Computed values

Si dangling bond with two Si and one O back bonds near the interface of Si(001) with a HfO₂/SiO₂ stack, 0.6 Å into the Si from interface 1, the upper (001) face of Si against SiO2, total charge 0, reaction: Si-H → bare Si + H in a nearby bond by HISS + transition-state theory with a kT/h prefactor (remark: one path at one site in one model; the same calculation in HSE06 missed its lab check) → log10 of the zero-point-energy-corrected forward reaction frequency in Hz (s⁻¹) at 125 °C -28.8, log10 of the zero-point-energy-corrected forward reaction frequency in Hz (s⁻¹) at 400 °C -11.5
silicon dangling bond with one germanium and two silicon neighbors close to the interface of nitrided SiO₂ on Si₀.₇₅Ge₀.₂₅(110) coherently strained to silicon, 0.9 Å into the Si0.75Ge0.25 from interface 2, total charge 0, reaction: Si• + H2 → Si-H + H by r2SCAN + transition-state theory with a kT/h prefactor (remark: one path at one site in one model; the released atom ends up bonded, not free; the same calculation in HSE06 missed its lab check) → log10 of the zero-point-energy-corrected forward reaction frequency in Hz (s⁻¹) at 125 °C 2.0, log10 of the zero-point-energy-corrected forward reaction frequency in Hz (s⁻¹) at 400 °C 6.7, zero-point-corrected log10 of the reverse reaction rate in s⁻¹ at 125 °C 7.5, zero-point-corrected log10 of the reverse reaction rate in s⁻¹ at 400 °C 9.9
Si dangling bond (three C back-bonds) near the nitrided SiO₂/4H-SiC(0001) and (000-1) interfaces, 0.7 Å into the 4H-SiC from interface 1, the Si face, (0001), of 4H-SiC against nitrided SiO2, total charge 0, reaction: Si• + HF → Si-F + H by r2SCAN+rVV10 + transition-state theory with a kT/h prefactor (remark: one path at one site in one model; the reactants have a lower arrangement; not checked against measurements) → log10 of the zero-point-energy-corrected forward reaction frequency in Hz (s⁻¹) at 125 °C 3.3, log10 of the zero-point-energy-corrected forward reaction frequency in Hz (s⁻¹) at 400 °C 7.5